Formula	Space group	Functional	Result
Sn4ZnAg3Ca2	P-4m2	r2SCAN	shortest Ag–Sn distance 2.67 Å; shortest Zn–Sn distance 2.76 Å; shortest Ca–Sn distance 3.36 Å
ice XI (H2O)	-	r²SCAN+rVV10	C11 23.7 GPa; C12 12.2 GPa; C13 10.0 GPa; C22 22.8 GPa; C23 11.2 GPa; C33 21.9 GPa